Calculated properties

C18H20N2Se2 [P-1]
functional: r2SCAN+rVV10
calculated E_g: 2.4 eV

Hg2SnCl2 [R-3m]
functional: HSE06
calculated E_g: 1.5 eV

Cu3Zn3(AsO4)4 [P21/c]
functional: HSE06
calculated E_g: 3.9 eV

NaGaSiO4 [P63]
functional: HSE06
calculated E_g: 5.9 eV